Calculations on the beryllium–ruthenium neutral-atom pair in isolation (spin treatment: unrestricted, state: lowest found) with scalar-relativistic r2SCAN yield a ⟨S²⟩ value at R = 1.5 Å of 2.22, a ⟨S²⟩ value at R = 1.6 Å of 2.31 and a ⟨S²⟩ value at R = 1.8 Å of 2.50.
Calculations on the silicon–tin neutral-atom pair in isolation (spin treatment: unrestricted, state: lowest found) with scalar-relativistic r2SCAN yield a ⟨S²⟩ value at R = 0.7 Å of 0.00, a ⟨S²⟩ value at R = 0.8 Å of 0.00, a ⟨S²⟩ value at R = 0.9 Å of 0.00, a ⟨S²⟩ value at R = 1 Å of 0.00, a ⟨S²⟩ value at R = 1.1 Å of 0.00 and a ⟨S²⟩ value at R = 1.2 Å of 0.00.
With scalar-relativistic r2SCAN, we obtain for an isolated pair of neutral O and Ta atoms (lowest electronic state found, spin-unrestricted) a ⟨S²⟩ value at R = 0.2 Å of 0.75, a ⟨S²⟩ value at R = 0.25 Å of 0.75, a ⟨S²⟩ value at R = 0.3 Å of 0.75, a ⟨S²⟩ value at R = 0.35 Å of 0.75, a ⟨S²⟩ value at R = 0.4 Å of 0.75 and a ⟨S²⟩ value at R = 0.45 Å of 0.75.
Calculations on the lanthanum–mercury neutral-atom pair in isolation (spin treatment: unrestricted, state: lowest found) with scalar-relativistic r2SCAN yield a ⟨S²⟩ value at R = 0.4 Å of 0.76, a ⟨S²⟩ value at R = 0.45 Å of 0.76, a ⟨S²⟩ value at R = 0.5 Å of 0.75, a ⟨S²⟩ value at R = 0.6 Å of 0.75, a ⟨S²⟩ value at R = 0.7 Å of 3.76 and a ⟨S²⟩ value at R = 0.8 Å of 3.80.